Relaxed structures from a DFT study of C at the coincidence interface of Mo(110) with two sheets of graphene

They can include metastable forms and reference structures, such as a clean host or a free molecule. Learned potentials proposed many of the starting structures, and made any amorphous part.

A periodic cell (C88Mo96), relaxed in r2SCAN+rVV10 with the first 60 atoms held:
184
Lattice="1.8149 10.2666 0 -9.9819 5.1333 0 1.5356 -0.8638 19.158" pbc="T T T"
C -5.473 10.73 13.515
C -4.086 11.024 13.556
C -4.894 8.398 13.664
C -3.52 8.694 13.7
C -5.863 9.403 13.68
C -3.122 10.023 13.72
C -6.438 11.729 13.681
C -6.036 13.057 13.738
C -4.665 13.352 13.743
C -3.699 12.345 13.768
C -5.284 7.086 13.942
C -6.088 4.4 14.004
C 2.191 6.304 14.019
C -2.564 7.698 13.98
C -7.204 9.109 14.049
C -6.99 14.052 14.034
C -4.173 2.376 14.132
C -4.732 4.732 14.127
C -8.411 5.111 14.133
C -7.046 5.419 14.098
C -4.325 6.07 14.054
C -2.96 6.374 14.087
C -6.639 6.76 14.107
C -1.772 10.313 14.091
C 1.794 4.966 14.169
C 1.209 7.289 14.19
C -7.604 7.77 14.231
C -1.184 7.99 14.183
C 1.611 8.627 14.218
C -0.783 9.33 14.216
C 0.599 0.989 14.321
C -1.795 1.696 14.327
C 0.995 2.318 14.279
C -3.769 3.719 14.279
C -2.386 4.034 14.284
C 0.403 4.657 14.289
C -1.989 5.363 14.285
C -0.193 6.996 14.263
C 0.618 9.624 14.3
C -1.373 11.651 14.26
C -0.797 0.695 14.408
C -1.396 3.029 14.396
C 0.005 3.324 14.389
C -0.593 5.658 14.356
Mo -6.158 7.075 16.447
Mo 1.085 1.962 16.542
Mo -7.962 4.524 16.469
Mo -5.227 4.489 16.457
Mo -2.489 4.467 16.54
Mo -3.43 7.044 16.461
Mo 2.043 7.047 16.482
Mo -0.707 7.073 16.534
Mo -7.042 9.609 16.457
Mo -4.327 9.641 16.536
Mo -1.64 9.649 16.503
Mo 1.114 9.608 16.546
Mo -5.235 12.199 16.531
Mo -2.529 12.222 16.48
Mo -1.604 1.899 16.568
Mo 0.206 4.518 16.552
Mo -0.412 2.792 1.743
Mo -9.491 5.359 1.739
Mo -6.778 5.368 1.731
Mo -4.056 5.368 1.743
Mo -1.32 5.362 1.749
Mo -7.678 7.927 1.729
Mo -4.962 7.934 1.735
Mo -2.229 7.923 1.748
Mo 0.491 7.929 1.744
Mo -8.584 10.497 1.739
Mo -5.868 10.496 1.732
Mo -3.141 10.491 1.744
Mo -0.421 10.495 1.748
Mo -6.773 13.062 1.733
Mo -4.055 13.063 1.738
Mo -3.144 2.797 1.752
Mo -1.323 1.513 3.974
Mo -7.678 4.081 3.96
Mo -4.956 4.086 3.961
Mo -2.228 4.08 3.973
Mo 0.488 4.079 3.968
Mo -8.588 6.645 3.964
Mo -3.135 6.641 3.969
Mo -0.417 6.647 3.978
Mo -5.869 6.651 3.958
Mo -6.777 9.214 3.958
Mo -4.042 9.209 3.96
Mo -1.317 9.207 3.974
Mo 1.396 9.216 3.969
Mo -7.684 11.785 3.966
Mo -4.954 11.78 3.954
Mo -2.228 11.781 3.966
Mo -5.864 10.498 6.14
Mo 0.497 0.221 6.203
Mo -3.132 2.814 6.199
Mo -0.422 2.783 6.213
Mo -6.775 5.365 6.184
Mo -4.053 5.371 6.187
Mo -1.336 5.359 6.225
Mo 1.374 5.357 6.195
Mo -7.7 7.919 6.187
Mo -4.953 7.927 6.154
Mo -2.226 7.921 6.216
Mo 0.493 7.934 6.23
Mo -3.113 10.506 6.173
Mo -0.397 10.498 6.209
Mo -6.774 13.068 6.164
Mo -4.03 13.079 6.174
Mo -1.327 1.511 8.323
Mo -7.683 4.107 8.345
Mo -2.225 4.071 8.336
Mo -5.863 6.639 8.325
Mo -6.76 9.192 8.309
Mo -4.072 9.252 8.306
Mo -7.645 11.75 8.334
Mo -4.95 11.82 8.293
Mo -4.929 4.073 8.357
Mo 0.487 4.1 8.414
Mo -0.406 6.633 8.425
Mo -8.607 6.666 8.395
Mo -3.139 6.67 8.396
Mo -1.338 9.22 8.397
Mo 1.386 9.184 8.402
Mo -2.21 11.761 8.374
C -5.091 10.659 10.431
C -5.897 8.032 10.468
C -4.497 8.327 10.521
C -4.098 9.655 10.537
C -2.709 9.973 10.541
C -6.495 10.366 10.455
C -4.691 11.992 10.522
C -5.69 12.995 10.488
C -7.105 4.066 10.597
C -5.702 4.359 10.648
C -5.301 5.698 10.64
C 1.121 5.921 10.631
C -6.296 6.694 10.586
C -6.894 9.033 10.554
C -7.481 11.373 10.59
C -3.296 12.303 10.609
C -7.085 12.704 10.584
C -8.093 5.06 10.75
C -7.694 6.398 10.719
C -3.52 7.316 10.696
C -2.151 7.622 10.716
C -8.283 8.72 10.684
C -1.742 8.965 10.698
C -2.306 11.315 10.722
C -4.713 3.374 10.776
C 0.718 4.58 10.799
C -3.915 5.991 10.801
C 0.162 6.937 10.758
C 0.571 8.274 10.837
C 1.933 8.58 10.821
C 1.306 2.251 10.88
C -1.196 6.604 10.863
C -0.389 9.292 10.898
C 2.334 9.901 10.981
C -3.361 3.666 11.127
C -2.96 4.994 11.101
C -1.59 5.293 11.143
C -0.969 11.608 11.123
C -0.438 0.627 11.247
C -0.04 1.96 11.247
C -0.623 4.286 11.163
C -0.001 10.603 11.187
C -2.399 2.666 11.32
C -1.011 2.963 11.366
Mo -6.163 3.215 18.648
Mo -7.048 5.778 18.642
Mo -4.33 5.79 18.638
Mo -5.223 8.352 18.642
Mo 0.214 0.647 18.71
Mo -3.446 3.211 18.681
Mo -0.698 3.216 18.722
Mo 2.049 3.224 18.674
Mo -1.608 5.784 18.702
Mo 1.135 5.791 18.677
Mo -2.511 8.337 18.672
Mo 0.207 8.344 18.684
Mo 2.924 8.353 18.674
Mo -6.142 10.929 18.653
Mo -3.433 10.902 18.665
Mo -0.722 10.902 18.689

A periodic cell (C89Mo96), relaxed in r2SCAN+rVV10 with the first 60 atoms held:
185
Lattice="1.8149 10.2666 0 -9.9819 5.1333 0 1.5356 -0.8638 19.158" pbc="T T T"
C -5.473 10.73 13.515
C -4.086 11.024 13.556
C -4.894 8.398 13.664
C -3.52 8.694 13.7
C -5.863 9.403 13.68
C -3.122 10.023 13.72
C -6.438 11.729 13.681
C -6.036 13.057 13.738
C -4.665 13.352 13.743
C -3.699 12.345 13.768
C -5.284 7.086 13.942
C -6.088 4.4 14.004
C 2.191 6.304 14.019
C -2.564 7.698 13.98
C -7.204 9.109 14.049
C -6.99 14.052 14.034
C -4.173 2.376 14.132
C -4.732 4.732 14.127
C -8.411 5.111 14.133
C -7.046 5.419 14.098
C -4.325 6.07 14.054
C -2.96 6.374 14.087
C -6.639 6.76 14.107
C -1.772 10.313 14.091
C 1.794 4.966 14.169
C 1.209 7.289 14.19
C -7.604 7.77 14.231
C -1.184 7.99 14.183
C 1.611 8.627 14.218
C -0.783 9.33 14.216
C 0.599 0.989 14.321
C -1.795 1.696 14.327
C 0.995 2.318 14.279
C -3.769 3.719 14.279
C -2.386 4.034 14.284
C 0.403 4.657 14.289
C -1.989 5.363 14.285
C -0.193 6.996 14.263
C 0.618 9.624 14.3
C -1.373 11.651 14.26
C -0.797 0.695 14.408
C -1.396 3.029 14.396
C 0.005 3.324 14.389
C -0.593 5.658 14.356
Mo -6.158 7.075 16.447
Mo 1.085 1.962 16.542
Mo -7.962 4.524 16.469
Mo -5.227 4.489 16.457
Mo -2.489 4.467 16.54
Mo -3.43 7.044 16.461
Mo 2.043 7.047 16.482
Mo -0.707 7.073 16.534
Mo -7.042 9.609 16.457
Mo -4.327 9.641 16.536
Mo -1.64 9.649 16.503
Mo 1.114 9.608 16.546
Mo -5.235 12.199 16.531
Mo -2.529 12.222 16.48
Mo -1.604 1.899 16.568
Mo 0.206 4.518 16.552
Mo -0.416 2.798 1.746
Mo -9.491 5.362 1.736
Mo -6.773 5.375 1.724
Mo -4.053 5.371 1.747
Mo -7.682 7.937 1.726
Mo -4.959 7.942 1.734
Mo -2.231 7.932 1.747
Mo 0.485 7.936 1.743
Mo -8.588 10.503 1.735
Mo -5.866 10.499 1.733
Mo -6.77 13.067 1.727
Mo -4.043 13.06 1.734
Mo -3.14 2.801 1.759
Mo -1.32 5.366 1.758
Mo -3.135 10.497 1.753
Mo -0.424 10.505 1.753
Mo -7.651 4.068 3.924
Mo -8.58 6.664 3.943
Mo 1.384 9.211 3.946
Mo -1.32 1.524 3.987
Mo -4.944 4.095 3.968
Mo -2.224 4.082 3.991
Mo 0.478 4.083 3.982
Mo -5.864 6.66 3.952
Mo -3.132 6.665 3.97
Mo -0.426 6.66 3.983
Mo -6.781 9.224 3.955
Mo -4.039 9.219 3.969
Mo -1.312 9.231 3.994
Mo -7.691 11.784 3.958
Mo -4.952 11.787 3.954
Mo -2.221 11.788 3.99
Mo -9.38 5.287 6.051
Mo -5.879 10.503 6.142
Mo -3.145 2.842 6.232
Mo -6.742 5.385 6.183
Mo -4.052 5.405 6.189
Mo -1.348 5.395 6.228
Mo 1.353 5.352 6.194
Mo -7.701 7.929 6.187
Mo -4.954 7.949 6.159
Mo -2.227 7.959 6.238
Mo 0.488 7.957 6.231
Mo -3.128 10.53 6.192
Mo -6.777 13.048 6.151
Mo -4.038 13.094 6.172
Mo -0.445 2.764 6.295
Mo -0.378 10.549 6.303
C -0.547 0.987 7.541
Mo -7.685 4.111 8.31
Mo -2.289 4.127 8.322
Mo -5.843 6.647 8.339
Mo -6.794 9.187 8.306
Mo -4.087 9.278 8.328
Mo -7.672 11.754 8.325
Mo -4.986 11.818 8.298
Mo -4.955 4.1 8.399
Mo 0.44 4.156 8.425
Mo -8.668 6.716 8.385
Mo -3.131 6.714 8.386
Mo -0.404 6.683 8.411
Mo -1.375 9.252 8.445
Mo 1.384 9.289 8.41
Mo -2.284 11.821 8.396
Mo -1.449 1.641 9.228
C -5.197 10.628 10.43
C -5.797 12.964 10.445
C -6.001 7.998 10.479
C -4.604 8.288 10.546
C -6.599 10.335 10.455
C -4.802 11.963 10.524
C -7.192 12.664 10.531
C -7.209 4.033 10.561
C -8.2 5.026 10.62
C 1.01 5.894 10.641
C -7.797 6.367 10.634
C -6.396 6.661 10.575
C -6.994 9.004 10.552
C -4.213 9.62 10.561
C -2.831 9.935 10.572
C -7.589 11.339 10.582
C -3.414 12.276 10.625
C -5.813 4.33 10.662
C -5.405 5.666 10.684
C 1.813 8.541 10.709
C -8.386 8.699 10.653
C -2.44 11.283 10.726
C 1.209 2.221 10.78
C -4.829 3.345 10.809
C 0.612 4.556 10.808
C 0.04 6.898 10.779
C -3.638 7.28 10.787
C -2.277 7.587 10.833
C 0.446 8.234 10.782
C -1.872 8.925 10.753
C 2.215 9.86 10.795
C -4.036 5.962 10.938
C -0.517 9.246 10.879
C -1.317 6.578 10.959
C -0.552 0.593 11.109
C -0.15 1.927 11.129
C -0.122 10.567 11.111
C -1.096 11.58 11.082
C -3.491 3.646 11.176
C -0.732 4.273 11.168
C -3.086 4.97 11.213
C -1.704 5.266 11.225
C -2.519 2.641 11.283
C -1.125 2.934 11.275
Mo -6.161 3.217 18.648
Mo -7.049 5.781 18.641
Mo -4.33 5.793 18.637
Mo -5.223 8.354 18.643
Mo 0.213 0.651 18.713
Mo -3.443 3.213 18.682
Mo -0.699 3.219 18.724
Mo 2.046 3.226 18.674
Mo -1.607 5.786 18.706
Mo 1.135 5.795 18.675
Mo -2.51 8.342 18.672
Mo 0.206 8.349 18.686
Mo 2.923 8.357 18.672
Mo -6.142 10.931 18.653
Mo -3.43 10.904 18.665
Mo -0.719 10.905 18.689

A periodic cell (C89Mo96), relaxed in r2SCAN+rVV10 with the first 60 atoms held:
185
Lattice="1.8149 10.2666 0 -9.9819 5.1333 0 1.5356 -0.8638 19.158" pbc="T T T"
C -5.473 10.73 13.515
C -4.086 11.024 13.556
C -4.894 8.398 13.664
C -3.52 8.694 13.7
C -5.863 9.403 13.68
C -3.122 10.023 13.72
C -6.438 11.729 13.681
C -6.036 13.057 13.738
C -4.665 13.352 13.743
C -3.699 12.345 13.768
C -5.284 7.086 13.942
C -6.088 4.4 14.004
C 2.191 6.304 14.019
C -2.564 7.698 13.98
C -7.204 9.109 14.049
C -6.99 14.052 14.034
C -4.173 2.376 14.132
C -4.732 4.732 14.127
C -8.411 5.111 14.133
C -7.046 5.419 14.098
C -4.325 6.07 14.054
C -2.96 6.374 14.087
C -6.639 6.76 14.107
C -1.772 10.313 14.091
C 1.794 4.966 14.169
C 1.209 7.289 14.19
C -7.604 7.77 14.231
C -1.184 7.99 14.183
C 1.611 8.627 14.218
C -0.783 9.33 14.216
C 0.599 0.989 14.321
C -1.795 1.696 14.327
C 0.995 2.318 14.279
C -3.769 3.719 14.279
C -2.386 4.034 14.284
C 0.403 4.657 14.289
C -1.989 5.363 14.285
C -0.193 6.996 14.263
C 0.618 9.624 14.3
C -1.373 11.651 14.26
C -0.797 0.695 14.408
C -1.396 3.029 14.396
C 0.005 3.324 14.389
C -0.593 5.658 14.356
Mo -6.158 7.075 16.447
Mo 1.085 1.962 16.542
Mo -7.962 4.524 16.469
Mo -5.227 4.489 16.457
Mo -2.489 4.467 16.54
Mo -3.43 7.044 16.461
Mo 2.043 7.047 16.482
Mo -0.707 7.073 16.534
Mo -7.042 9.609 16.457
Mo -4.327 9.641 16.536
Mo -1.64 9.649 16.503
Mo 1.114 9.608 16.546
Mo -5.235 12.199 16.531
Mo -2.529 12.222 16.48
Mo -1.604 1.899 16.568
Mo 0.206 4.518 16.552
Mo -3.153 2.798 1.748
Mo -0.419 2.792 1.75
Mo -9.5 5.362 1.734
Mo -6.79 5.373 1.732
Mo -4.063 5.365 1.741
Mo -1.328 5.358 1.747
Mo -7.688 7.929 1.729
Mo -4.971 7.933 1.726
Mo -2.24 7.921 1.742
Mo 0.483 7.931 1.741
Mo -8.591 10.499 1.729
Mo -5.88 10.497 1.722
Mo -3.151 10.492 1.737
Mo -0.432 10.497 1.738
Mo -6.781 13.068 1.725
Mo -4.065 13.066 1.734
Mo -4.066 9.207 3.94
Mo -7.69 11.792 3.947
Mo -4.969 11.79 3.937
Mo -1.336 1.507 3.966
Mo -7.698 4.096 3.958
Mo -4.965 4.084 3.958
Mo -2.234 4.071 3.986
Mo 0.477 4.083 3.966
Mo -5.885 6.65 3.956
Mo -3.15 6.633 3.96
Mo -0.43 6.64 3.962
Mo -8.609 6.656 3.984
Mo -6.789 9.217 3.95
Mo -1.339 9.2 3.954
Mo 1.382 9.22 3.954
Mo -2.243 11.778 3.957
Mo -5.876 10.506 6.131
Mo -3.156 10.498 6.137
Mo 0.467 0.226 6.221
Mo -3.148 2.788 6.195
Mo -6.786 5.376 6.189
Mo -4.068 5.359 6.196
Mo -1.343 5.369 6.225
Mo 1.378 5.392 6.167
Mo -7.701 7.94 6.19
Mo -4.976 7.918 6.152
Mo -2.267 7.903 6.17
Mo 0.472 7.928 6.208
Mo -0.434 10.465 6.176
Mo -6.774 13.092 6.15
Mo -4.056 13.086 6.15
Mo -0.434 2.793 6.279
Mo -2.209 4.024 8.284
Mo -4.953 4.084 8.344
Mo -8.645 6.699 8.297
Mo -5.894 6.652 8.344
Mo -6.732 9.201 8.34
Mo -4.078 9.233 8.294
Mo -1.46 9.18 8.331
Mo -7.59 11.794 8.319
Mo -4.97 11.821 8.293
Mo -2.31 11.791 8.349
Mo -7.673 4.129 8.369
Mo -3.185 6.624 8.406
Mo -0.502 6.706 8.434
Mo 1.43 9.109 8.427
Mo -1.554 1.172 8.48
Mo 0.665 4.392 8.464
C -0.451 2.784 8.551
C -5.858 8.276 10.521
C -4.458 8.585 10.54
C -4.058 9.908 10.521
C -2.666 10.222 10.482
C -6.448 10.613 10.457
C -5.05 10.918 10.482
C -4.65 12.244 10.536
C 1.176 6.153 10.644
C -3.47 7.573 10.648
C -1.687 9.214 10.605
C -6.849 9.277 10.614
C -7.432 11.622 10.575
C -2.264 11.563 10.638
C -3.253 12.56 10.558
C -7.032 12.961 10.589
C -5.643 13.255 10.553
C -4.665 3.629 10.727
C -7.064 4.32 10.677
C -5.661 4.612 10.664
C -5.26 5.953 10.669
C -6.26 6.939 10.676
C 0.218 7.18 10.707
C -2.091 7.873 10.66
C 0.636 8.524 10.703
C -0.318 9.553 10.672
C -3.862 6.246 10.765
C -1.137 6.854 10.843
C 1.996 8.846 10.794
C -2.715 1.61 10.932
C 0.78 4.828 10.928
C -8.217 8.967 10.891
C 0.081 10.878 10.946
C -8.031 5.315 10.969
C -7.634 6.645 10.96
C 0.586 -0.114 11.104
C -3.304 3.924 11.073
C -2.905 5.253 11.092
C 1.388 2.512 11.169
C -2.341 2.923 11.248
C -1.537 5.552 11.186
C -0.375 0.888 11.253
C -0.571 4.551 11.284
C 0.021 2.218 11.391
C -0.965 3.22 11.422
Mo -6.166 3.216 18.646
Mo -7.053 5.78 18.641
Mo -4.336 5.789 18.637
Mo -5.227 8.352 18.639
Mo 0.21 0.649 18.71
Mo -3.451 3.213 18.68
Mo -0.702 3.215 18.721
Mo 2.044 3.224 18.674
Mo -1.613 5.782 18.699
Mo 1.13 5.792 18.674
Mo -2.516 8.337 18.668
Mo 0.203 8.345 18.682
Mo 2.921 8.355 18.67
Mo -6.147 10.93 18.652
Mo -3.437 10.903 18.661
Mo -0.726 10.905 18.686

A periodic cell (C89Mo96), relaxed in r2SCAN+rVV10 with the first 60 atoms held:
185
Lattice="1.8149 10.2666 0 -9.9819 5.1333 0 1.5356 -0.8638 19.158" pbc="T T T"
C -5.473 10.73 13.515
C -4.086 11.024 13.556
C -4.894 8.398 13.664
C -3.52 8.694 13.7
C -5.863 9.403 13.68
C -3.122 10.023 13.72
C -6.438 11.729 13.681
C -6.036 13.057 13.738
C -4.665 13.352 13.743
C -3.699 12.345 13.768
C -5.284 7.086 13.942
C -6.088 4.4 14.004
C 2.191 6.304 14.019
C -2.564 7.698 13.98
C -7.204 9.109 14.049
C -6.99 14.052 14.034
C -4.173 2.376 14.132
C -4.732 4.732 14.127
C -8.411 5.111 14.133
C -7.046 5.419 14.098
C -4.325 6.07 14.054
C -2.96 6.374 14.087
C -6.639 6.76 14.107
C -1.772 10.313 14.091
C 1.794 4.966 14.169
C 1.209 7.289 14.19
C -7.604 7.77 14.231
C -1.184 7.99 14.183
C 1.611 8.627 14.218
C -0.783 9.33 14.216
C 0.599 0.989 14.321
C -1.795 1.696 14.327
C 0.995 2.318 14.279
C -3.769 3.719 14.279
C -2.386 4.034 14.284
C 0.403 4.657 14.289
C -1.989 5.363 14.285
C -0.193 6.996 14.263
C 0.618 9.624 14.3
C -1.373 11.651 14.26
C -0.797 0.695 14.408
C -1.396 3.029 14.396
C 0.005 3.324 14.389
C -0.593 5.658 14.356
Mo -6.158 7.075 16.447
Mo 1.085 1.962 16.542
Mo -7.962 4.524 16.469
Mo -5.227 4.489 16.457
Mo -2.489 4.467 16.54
Mo -3.43 7.044 16.461
Mo 2.043 7.047 16.482
Mo -0.707 7.073 16.534
Mo -7.042 9.609 16.457
Mo -4.327 9.641 16.536
Mo -1.64 9.649 16.503
Mo 1.114 9.608 16.546
Mo -5.235 12.199 16.531
Mo -2.529 12.222 16.48
Mo -1.604 1.899 16.568
Mo 0.206 4.518 16.552
Mo -0.416 2.792 1.746
Mo -9.506 5.362 1.745
Mo -6.802 5.378 1.727
Mo -4.066 5.372 1.738
Mo -1.32 5.364 1.749
Mo -7.695 7.929 1.74
Mo -4.972 7.937 1.737
Mo -2.231 7.925 1.744
Mo -8.589 10.496 1.74
Mo -5.878 10.493 1.732
Mo -3.145 10.488 1.74
Mo -6.785 13.067 1.739
Mo -4.07 13.064 1.732
Mo -3.154 2.802 1.751
Mo 0.483 7.933 1.755
Mo -0.425 10.498 1.754
Mo -4.999 4.11 3.926
Mo -4.969 11.779 3.949
Mo -2.249 11.774 3.947
Mo -1.338 1.514 3.988
Mo -7.706 4.083 3.967
Mo -2.229 4.094 3.95
Mo 0.469 4.072 3.995
Mo -0.415 6.643 3.985
Mo -8.61 6.652 3.989
Mo -5.884 6.652 3.955
Mo -3.137 6.652 3.962
Mo -6.793 9.216 3.971
Mo -4.05 9.21 3.955
Mo -1.319 9.216 3.99
Mo 1.379 9.223 3.991
Mo -7.697 11.772 3.969
Mo -3.263 2.896 6.05
Mo 0.484 0.206 6.239
Mo 1.372 5.343 6.233
Mo -6.794 5.357 6.18
Mo -4.061 5.399 6.162
Mo -1.342 5.353 6.24
Mo -7.7 7.91 6.198
Mo -4.953 7.935 6.151
Mo -2.205 7.945 6.203
Mo 0.502 7.908 6.236
Mo -5.883 10.486 6.152
Mo -3.122 10.51 6.181
Mo -6.784 13.041 6.178
Mo -4.085 13.064 6.171
Mo -0.468 2.762 6.31
Mo -0.388 10.543 6.297
C -2.114 2.057 7.534
Mo -4.96 4.073 8.314
Mo -5.855 6.639 8.322
Mo -6.745 9.177 8.335
Mo 1.438 9.187 8.346
Mo -4.041 9.255 8.299
Mo -4.973 11.802 8.296
Mo -2.245 4.02 8.395
Mo -7.693 4.087 8.381
Mo 0.529 4.067 8.448
Mo -8.558 6.644 8.412
Mo -0.447 6.614 8.415
Mo -3.157 6.679 8.361
Mo -1.285 9.147 8.418
Mo -7.689 11.735 8.383
Mo -2.156 11.72 8.375
Mo -1.234 1.447 9.254
C -4.898 10.47 10.42
C -5.098 5.505 10.496
C -5.698 7.841 10.469
C -4.298 8.134 10.471
C -3.906 9.467 10.528
C -6.295 10.177 10.517
C -4.503 11.808 10.507
C -5.499 12.806 10.548
C -4.514 3.177 10.635
C -6.903 3.876 10.612
C -5.503 4.169 10.572
C -3.704 5.803 10.6
C -6.092 6.507 10.57
C -3.313 7.13 10.624
C -6.685 8.848 10.588
C -2.514 9.773 10.582
C -3.105 12.104 10.589
C -7.479 6.201 10.69
C -1.934 7.435 10.668
C -8.068 8.536 10.656
C -2.126 11.118 10.726
C -7.271 11.186 10.705
C -6.882 12.512 10.75
C 0.947 4.405 10.828
C -2.735 4.795 10.815
C -7.884 4.861 10.785
C 1.348 5.745 10.817
C -8.452 7.191 10.813
C -1.536 8.779 10.763
C -3.141 3.477 10.862
C -0.972 6.43 10.858
C 0.389 6.754 10.946
C -0.407 4.1 11.033
C -1.373 5.102 10.958
C 0.176 1.759 11.139
C -2.186 2.473 11.143
C 0.781 8.075 11.129
C 2.151 8.373 11.051
C -0.19 9.069 11.082
C 2.562 9.691 11.091
C -0.775 11.408 11.107
C -0.8 2.77 11.195
C 0.202 10.403 11.227
C -0.22 0.427 11.264
Mo -6.169 3.217 18.649
Mo -7.055 5.779 18.642
Mo -4.337 5.791 18.641
Mo -5.228 8.352 18.642
Mo 0.208 0.648 18.714
Mo -3.451 3.213 18.68
Mo -0.701 3.218 18.72
Mo 2.044 3.223 18.676
Mo -1.613 5.785 18.702
Mo 1.133 5.791 18.677
Mo -2.515 8.338 18.672
Mo 0.206 8.345 18.685
Mo 2.92 8.355 18.677
Mo -6.147 10.929 18.658
Mo -3.439 10.903 18.663
Mo -0.725 10.903 18.688

A periodic cell (C88Mo96), relaxed in r2SCAN+rVV10 with the first 60 atoms held:
184
Lattice="1.8149 10.2666 0 -9.9819 5.1333 0 1.5356 -0.8638 19.158" pbc="T T T"
C -5.473 10.73 13.515
C -4.086 11.024 13.556
C -4.894 8.398 13.664
C -3.52 8.694 13.7
C -5.863 9.403 13.68
C -3.122 10.023 13.72
C -6.438 11.729 13.681
C -6.036 13.057 13.738
C -4.665 13.352 13.743
C -3.699 12.345 13.768
C -5.284 7.086 13.942
C -6.088 4.4 14.004
C 2.191 6.304 14.019
C -2.564 7.698 13.98
C -7.204 9.109 14.049
C -6.99 14.052 14.034
C -4.173 2.376 14.132
C -4.732 4.732 14.127
C -8.411 5.111 14.133
C -7.046 5.419 14.098
C -4.325 6.07 14.054
C -2.96 6.374 14.087
C -6.639 6.76 14.107
C -1.772 10.313 14.091
C 1.794 4.966 14.169
C 1.209 7.289 14.19
C -7.604 7.77 14.231
C -1.184 7.99 14.183
C 1.611 8.627 14.218
C -0.783 9.33 14.216
C 0.599 0.989 14.321
C -1.795 1.696 14.327
C 0.995 2.318 14.279
C -3.769 3.719 14.279
C -2.386 4.034 14.284
C 0.403 4.657 14.289
C -1.989 5.363 14.285
C -0.193 6.996 14.263
C 0.618 9.624 14.3
C -1.373 11.651 14.26
C -0.797 0.695 14.408
C -1.396 3.029 14.396
C 0.005 3.324 14.389
C -0.593 5.658 14.356
Mo -6.158 7.075 16.447
Mo 1.085 1.962 16.542
Mo -7.962 4.524 16.469
Mo -5.227 4.489 16.457
Mo -2.489 4.467 16.54
Mo -3.43 7.044 16.461
Mo 2.043 7.047 16.482
Mo -0.707 7.073 16.534
Mo -7.042 9.609 16.457
Mo -4.327 9.641 16.536
Mo -1.64 9.649 16.503
Mo 1.114 9.608 16.546
Mo -5.235 12.199 16.531
Mo -2.529 12.222 16.48
Mo -1.604 1.899 16.568
Mo 0.206 4.518 16.552
Mo -9.494 5.361 1.746
Mo -6.778 5.37 1.737
Mo -4.057 5.368 1.747
Mo -7.685 7.932 1.738
Mo -4.961 7.937 1.739
Mo -2.229 7.926 1.749
Mo -8.583 10.5 1.741
Mo -5.866 10.496 1.736
Mo -6.773 13.068 1.739
Mo -4.057 13.066 1.745
Mo -3.143 2.798 1.76
Mo -0.414 2.794 1.754
Mo -1.316 5.36 1.758
Mo 0.488 7.937 1.755
Mo -3.136 10.493 1.753
Mo -0.419 10.501 1.762
Mo -1.324 1.515 3.996
Mo -7.689 4.091 3.976
Mo -4.947 4.083 3.975
Mo -2.231 4.08 3.985
Mo 0.481 4.079 3.987
Mo -8.591 6.649 3.973
Mo -3.129 6.648 3.972
Mo -5.867 6.652 3.959
Mo -0.416 6.651 3.985
Mo -6.781 9.218 3.963
Mo -4.036 9.211 3.967
Mo -1.313 9.218 3.992
Mo 1.397 9.222 3.984
Mo -7.687 11.784 3.967
Mo -4.954 11.785 3.957
Mo -2.229 11.785 3.976
Mo -5.867 10.502 6.146
Mo -3.092 2.79 6.246
Mo -0.418 2.798 6.242
Mo -6.774 5.369 6.181
Mo -4.053 5.378 6.185
Mo -1.336 5.371 6.238
Mo 1.38 5.366 6.205
Mo -7.69 7.925 6.183
Mo -4.953 7.929 6.157
Mo -2.22 7.92 6.23
Mo 0.499 7.933 6.232
Mo -3.116 10.506 6.179
Mo -0.403 10.501 6.248
Mo -6.776 13.067 6.168
Mo -4.032 13.078 6.176
Mo 0.447 0.256 6.255
Mo -7.671 4.103 8.325
Mo -2.27 4.09 8.329
Mo -5.845 6.638 8.335
Mo -6.758 9.193 8.316
Mo -4.061 9.247 8.311
Mo -4.961 11.804 8.293
Mo -2.251 11.76 8.349
Mo -4.942 4.077 8.365
Mo 0.476 4.101 8.393
Mo -0.408 6.638 8.416
Mo -8.57 6.693 8.353
Mo -3.147 6.685 8.396
Mo -1.3 9.199 8.4
Mo 1.434 9.208 8.398
Mo -7.659 11.759 8.361
Mo -1.347 1.565 9.028
C -5.075 10.533 10.423
C -5.874 7.904 10.485
C -4.475 8.194 10.521
C -4.087 9.527 10.542
C -2.704 9.839 10.549
C -6.473 10.239 10.49
C -4.682 11.87 10.521
C -5.676 12.868 10.484
C -7.081 3.939 10.578
C -5.686 4.236 10.641
C -8.066 4.93 10.636
C -5.274 5.571 10.644
C -7.659 6.271 10.632
C -6.265 6.57 10.59
C -8.254 8.605 10.629
C -6.865 8.911 10.565
C -7.459 11.243 10.637
C -3.292 12.179 10.586
C -7.065 12.567 10.611
C -4.701 3.249 10.73
C 1.147 5.805 10.726
C -8.634 7.259 10.736
C -1.74 8.837 10.749
C -2.317 11.188 10.667
C 0.75 4.465 10.814
C -3.505 7.19 10.757
C -2.14 7.495 10.814
C 1.944 8.442 10.79
C 2.35 9.76 10.777
C -3.9 5.868 10.862
C 0.182 6.811 10.89
C 0.582 8.139 10.931
C -0.385 9.144 10.908
C -0.955 11.488 10.936
C -0.429 0.505 10.979
C -0.025 1.831 10.977
C -3.347 3.552 11.022
C -1.18 6.49 10.991
C 0.011 10.478 11.005
C -2.371 2.544 11.09
C -0.992 2.838 11.138
C -0.597 4.175 11.12
C -2.943 4.87 11.105
C -1.57 5.17 11.188
Mo -7.049 5.779 18.646
Mo -4.333 5.79 18.643
Mo -5.221 8.355 18.644
Mo 0.213 0.649 18.714
Mo -6.164 3.217 18.652
Mo -3.445 3.212 18.684
Mo -0.698 3.218 18.725
Mo 2.048 3.224 18.675
Mo -1.608 5.784 18.708
Mo 1.136 5.792 18.676
Mo -2.511 8.339 18.672
Mo 0.207 8.346 18.687
Mo 2.924 8.356 18.677
Mo -6.143 10.931 18.66
Mo -3.432 10.906 18.669
Mo -0.72 10.904 18.693
